Computed values

crystal; theory; density of states within about 0.4 eV of the Fermi level [states/eV per atom]
shandite-type Pb2Rh3S2; r2SCAN; 0.493